First-principles data

Si4CSn3 (space group Cm) by HSE (remark: doubtful) => DOS within ~0.4 eV of E_F 0.249 states/eV per atom
In4Ag5Au3 (space group P3m1), neutral In on the Ag site (next to 12 Ag), 48 atoms per supercell by r²SCAN => DOS within ~0.4 eV of E_F 0.305 states/eV per atom
Al6Pd5 (space group C2/m), neutral Pd vacancy (site 1 of 3), 33 atoms per supercell by r2SCAN+D3(BJ)-ATM => DOS within ~0.4 eV of E_F 0.283 states/eV per atom
Ba2SrMg (space group P4mm) by GGA-PBEsol => DOS within ~0.4 eV of E_F 1.353 states/eV per atom
TiVWMn (space group F-43m), Cr substituting for Mn, 1 in 8 by GGA-PBEsol => DOS within ~0.4 eV of E_F 1.099 states/eV per atom
Mn6WMo2Si3 (space group C2/m) by GGA-PBEsol => DOS within ~0.4 eV of E_F 0.575 states/eV per atom, shear modulus (VRH average) 133.4 GPa, isotropic Young's modulus in the Voigt–Reuss–Hill (VRH) scheme 345.8 GPa, max. Γ phonon freq. (computed cell) 355.1 1/cm, formation energy referenced to the P4/mmm phases of WMn2Si and MoMn2Si 0.231 meV atom⁻¹, Hill-averaged Poisson ratio 0.296
ZrLaTe3 (space group C2/m), neutral Te vacancy (3-fold site), 30 atoms per supercell by r²SCAN => DOS within ~0.4 eV of E_F 0.592 states/eV per atom
Mo10B4AsP (space group I422) by SOGGA11 => DOS within ~0.4 eV of E_F 0.691 states/eV per atom